Formula  System  Method  Remark  Result
amorphous GaZnO_x (Ga/Zn = 2/1)  Zn atom (neighbours O at 1.87, 1.91, 2.08 and 2.10 Å; nearest metal Ga at 2.68 Å; 2.24 Å from the defect) at interstitial H (charge +1; as a hydroxyl; nearest metals Zn at 2.2 Å, Zn at 2.4 Å, Zn at 2.5 Å, Ga at 2.7 Å and Zn at 2.9 Å)  HSE06 on r2SCAN geometries  such values missed their lab check; a learned potential made the glass  QCC C_Q for Zn-67 -37.3 MHz; EFG asymmetry parameter η 0.55
amorphous InZnO_x (In/Zn = 1/1)  In atom (bonded to 5 O; to 6 O without the defect; 2.29 Å from the defect) at an O vacancy (charge +2; the missing O was bonded to 4 In; nearest metals In at 2.3 Å, In at 2.3 Å, In at 2.3 Å, In at 2.5 Å and In at 3.3 Å)  HSE06 on r2SCAN geometries  such values missed their lab check, which had only other elements; a learned potential made the glass; the structure isn't a minimum in HSE06; includes a lasting rearrangement of the glass  ¹¹⁵In quadrupolar coupling constant C_Q 301 MHz
the reaction Rh(cod)(Cp)* → Rh(cyclo[CCHCHCHCH])(cod)* + H* on Rh(111) precovered with 5.7 NH per nm²  1.57 nm² cell, cod: 1,5-cyclooctadiene  harmonic transition-state theory on RPBE//rev-vdW-DF2  may be too fast, as any rise to the separated fragments isn't counted; the reactant is unbound in this method, so this means little  log10(k_1/s⁻¹), forward step, T = 200 °C -1.4; log10(k_1/s⁻¹), forward step, T = 300 °C 1.0; log10(k_1/s⁻¹), forward step, T = 400 °C 2.8
film of ZrO₂ on SiO₂-covered Si(001)  O atom (bonded to 4 Zr at 2.12 to 2.35 Å; 4.0 Å into the amorphous ZrO2 from the SiO2/ZrO2 interface nearest the channel's upper face) in a stack  HSE06 ΔSCF  atoms' shifts narrowly missed their lab check; one small model of the interface; includes this model's interface dipole  O 1s binding energy shift with respect to the average peak position within the amorphous SiO₂ on the upper surface of the channel -1.56 eV
hafnon (HfSiO₄)  lanthanum on the hafnium site (La_{Hf}), ground-state configuration in each charge state  HSEsol  not checked against measurements  lowest principal value of the elastic dipole tensor for q = -1, E_F = E_VBM (positive = expansive) 26.5 eV; elastic dipole P_mid (intermediate eigenvalue, positive for outward expansion of the crystal), charge -1, E_F = VBM 26.5 eV; highest principal component of the elastic dipole tensor, P_max (charge state -1, Fermi level at the valence band maximum, positive for expansion of the host) 27.0 eV
bare Mo(110)  surface Mo atom (bonded to 10 Mo, and to Si of the adsorbate; 0.1 Å above the adsorbate-free surface's top heavy atom; one of 2 alike) beside reacted SiH2I2 (split into Si (on Mo), 2 × H (on Mo) and 2 × I (on Mo)), coverage 0.89 per nm²  r2SCAN ΔSCF on r2SCAN+rVV10 geometries  its lab check passed, but had no case like this; other products may be lower  Fermi-referenced Mo 3d5/2 XPS binding energy calibrated to a single measured peak 227.83 eV; ΔBE(Mo 3d5/2) vs. the substrate peak -0.07 eV; ΔBE_initial(Mo 3d5/2) vs. substrate peak 0.06 eV; final-state relaxation term in BE(Mo 3d5/2) − BE(substrate Mo 3d5/2) -0.13 eV
polar o-HfO₂ co-doped on the cation sublattice with Sc (6.25%) and Ta (6.25%)  fully relaxed, one Hf₂₈Sc₂Ta₂O₆₄ SQS, uniform shift-across (SA) switching path through Pbcm, O passing through the cation planes  r2SCAN  the same calculation in r2SCAN+rVV10 missed its lab check; real films switch at far lower fields  theoretical intrinsic coercivity from the steepest slope of the polarization-reversal path, forward 18.4 MV/cm; backward intrinsic coercive field (maximum-slope estimate from the switching path) 18.2 MV/cm
cyclo[CCHCHCHCH] adsorbate on the Ru/Si-terminated (110) facet of RuSi (CsCl type)  -  rev-vdW-DF2  -  d(C_ads–Si_surf), shortest 1.86 Å; d(C_ads–Ru_surf), shortest 2.26 Å; longest intra-adsorbate C-C bond length 1.46 Å; internal C-H bond length of the adsorbate 1.09 Å
splitting of a free MoF₂Cl₂ molecule into neutral MoF₂Cl and Cl fragments  -  B2GP-PLYP-D3(BJ)//ωB97X-D3(BJ)  not checked against measurements  bond dissociation energy at 0 K 3.36 eV
O diffusion along the (10-13)[1-210] symmetric tilt grain boundary in hcp Ru  -  r2SCAN  this method missed its lab check  energy penalty for substitutional occupancy by O relative to its most stable state there 0.42 eV; interstitial oxygen energy relative to the most stable oxygen state there 0.00 eV
amorphous InGaO_x (In/Ga = 1/1)  O atom (bonded to 2 In and 1 Ga; to 3 In and 1 Ga without the defect; 3.24 Å from the defect) at an O vacancy (charge 0; the missing O was bonded to 2 In and 1 Ga; nearest metals In at 1.6 Å, In at 1.8 Å, Ga at 2.2 Å, Ga at 3.6 Å and Ga at 3.7 Å)  LAK on r2SCAN geometries  such values missed their lab check; a learned potential made the glass  ¹⁷O QCC (C_Q) 3.47 MHz
silicon–bismuth neutral-atom pair in isolation  lowest state identified, atoms colliding head-on, vs. initial relative kinetic energy  scalar-relativistic LDA  not checked against measurements; lacks spin-orbit coupling, which matters here  distance of closest approach at 1 eV 1.808 Å; distance of closest approach at 3 eV 1.737 Å; distance of closest approach at 10 eV 1.582 Å; distance of closest approach at 30 eV 1.363 Å; distance of closest approach at 100 eV 1.080 Å